Calculated properties

Compound, Space group, Case, Functional, Work function [eV]
(112̄0) Al₂PtBa₂ surface, "R3̄m, #166", slab thickness = 4.3 Å, PBEsol, 2.50